Calculated properties

formula & space group & theory & formation energy [eV/atom] \\
\hline
AgCu$_{2}$Al & F-43m & PBEsol & -0.1 \\